Calculated properties

crystal; system; functional; shortest Ru(adsorbate)-Al(surface) bond length [Å]; shortest C(adsorbate)-Al(surface) bond length [Å]; shortest C(adsorbate)-Ru(surface) bond length [Å]; shortest O(adsorbate)-Ru(surface) bond length [Å]; largest change in Ru-C bond length on adsorption [Å]; largest change in C-O bond length on adsorption [Å]
tricarbonyl(1,3-cyclohexadiene)ruthenium adsorbed on bare RuAl(110); molecular adsorption, coverage 1.00 nm⁻²; r2SCAN+rVV10; 2.64; 2.25; 1.96; 2.19; 0.313; 0.091